Q: What does r2SCAN molecular dynamics give for the recoil ejection of SiCl2 from the surface of Cl-modified Si(100) (8.5 Cl atoms/nm² added to the clean p(2×2) buckled-dimer surface) (entire SiCl2 fragment knocked perpendicularly away from the surface, initially held by 2 Si–Si bonds with its Si atom 3.57 Å lower than the highest atom, lateral cell area 1.18 nm², 0 K) (remark: not checked against measurements)?
A: The estimated outward kinetic energy of the ejected SiCl2 after a recoil of 6.226 eV is 0.09 eV, the estimated outward kinetic energy of the ejected SiCl2 after a recoil of 6.568 eV is 0.33 eV and the estimated outward kinetic energy of the ejected SiCl2 after a recoil of 6.929 eV is 0.70 eV.